Simulation summary

## SrHgS2 (strontium mercury sulfide) (R-3m)
DFT-r2SCAN results
E_form: -1.3 eV/atom

## MgCuSn (F-43m)
r2SCAN, for the best-conducting or the mean polarisation results
lowest plasmon excitation energy (polarization-averaged or polarized along the best-conducting direction): 2.03 eV

## SmPt3B (samarium platinum boride) (P4mm)
DFT-r2SCAN results
ρ_calc: 15.35 g/cm³
energy relative to the most stable decomposition products: -39 meV per atom
density of states at the Fermi level: 0.13 per eV per atom

## NiCuAl3 (P3m1)
linear response in PBEsol results
λ: 0.14

## Sc2BeAl intermetallic (Fm-3m)
DFT-r2SCAN results
magnetic moment per atom: 0.0 μB/atom

## Sr2UN3Br (P63/mmc)
DFT-r2SCAN results
magnetic moment per atom: 0.0 μB/atom

## CsIn2Bi2 intermetallic (I4/mmm)
r2SCAN+rVV10 results
volume: 38 Å3/atom

## KCuS (Pnma)
r2SCAN+rVV10 results
wavenumber of the softest optical phonon: 23 cm⁻¹
top of the phonon spectrum at Γ with the LO–TO correction applied: 432 cm⁻¹
vibrational frequency of copper moving in phase with its own copies: 181 cm⁻¹

## Sc3Pd2Bi3 intermetallic (P3m1)
r2SCAN+rVV10 results
ρ_calc: 8.54 g/cm³
energy relative to the most stable decomposition products: 35 meV per atom
atomisation energy per atom: 4.51 eV/atom
density of states at the Fermi level: 0.14 per eV per atom

## Hf2TcIr intermetallic (Amm2)
DFT-r2SCAN results
ρ_calc: 15.11 g/cm³
energy relative to the most stable decomposition products: 442 meV per atom
atomisation energy per atom: 7.01 eV/atom
density of states at the Fermi level: 0.75 per eV per atom

## NaZnSb (P63mc)
r2SCAN+rVV10 results
E_form: -0.4 eV/atom

## NaI (F-43m)
r2SCAN+rVV10 results
E_form: -1.4 eV/atom
measured: NaI (Fm-3m): formation enthalpy -288 kJ/mol (298 K)

## Rb2ZnSnS4 (rubidium zinc tin sulfide) (I-4)
DFT-r2SCAN results
ρ_calc: 3.52 g/cm³
atomisation energy per atom: 3.31 eV/atom

## NaLiZn2Bi2 intermetallic (P-3m1), temperature: 300, doping: 20
a constant relaxation time in r2SCAN with spin-orbit coupling results
Seebeck coefficient at 300 K and an electron concentration of 10²⁰ cm⁻³ in the constant relaxation time approximation: -102 μV K⁻¹
p-type Seebeck coefficient S (CRTA, p = 10²⁰ cm⁻³, T = 300 K): 149 μV K⁻¹

## Nb4CoBe intermetallic (F-43m)
DFT-r2SCAN results
largest local moment: 1.17 μ_B
magnetic polarization J: 0.17 T
magnitude of the spin polarisation of the Fermi-level density of states: 5 %
magnetic energy difference ΔE = E_other − E_FM (lowest-energy other order): 5 meV per magnetic atom

## Sc2N (scandium nitride) (R-3m)
anisotropic Eliashberg theory in PBEsol results
anisotropic Eliashberg T_c: 0.0 K

## Hf5CuSb3 (hafnium copper antimonide) (P6_3/mcm)
r2SCAN+rVV10 results
E_form: -0.6 eV/atom

## Li2AlCl5 (lithium aluminum chloride) (P-1)
r2SCAN+rVV10 results
volume: 21 Å3/atom

## Rb3Nb3O6(BO3)2 (P31m)
DFT-r2SCAN results
maximum phonon frequency ω_max at the Gamma point (no NAC): 1289 cm⁻¹
Raman scattering efficiency of the strongest peak in the 120–400 cm⁻¹ range: 238.4 10⁻⁹ per cm and steradian
total Raman dS/dΩ (non-LO modes, 120–400 cm⁻¹): 1146.8 10⁻⁹ per cm and steradian
area of the dominant Raman band in the 120–400 cm⁻¹ window normalised to the whole-spectrum area: 10 %

## palladium diphosphide (PdP2) (I-42d)
PBEsol, quasi-harmonic to first order results
orientationally averaged linear TEC α at T = 300 K (GGA-PBEsol): 5.6 10⁻⁶/K
mean linear CTE (300–1000 K, PBEsol): 6.4 10⁻⁶/K
GGA-PBEsol mean Grüneisen coefficient at 300 K: 0.96

## RbCrSnS4 (rubidium chromium tin sulfide) (Pm)
r2SCAN+rVV10 results
E_form: -1.0 eV/atom

## CaWAs2 (calcium tungsten arsenide) (P6_3/mmc)
DFT-HSE06 results
calculated VBM–CBM gap: 0.3 eV

## RhReAs2Te2 (P-1)
r2SCAN+rVV10 results
volume: 20 Å3/atom

## Y5Se4 (yttrium selenide) (I4/m), wavelength: 633, thickness: 10
PBEsol, from the optical spectrum results
ω_p,intra: 3.33 eV